Calculated properties

- LiSr(O<sub>2</sub>)<sub>3</sub> in #148: PBE maximum local magnetic moment 0.32 Bohr magnetons, magnetisation μ<sub>0M</sub> 0.37 T, abs((N_↑ − N_↓)/(N_↑ + N_↓)) at E<sub>F</sub> 100 %, energy change from FM to the most stable non-FM ordering 37 meV per magnetic atom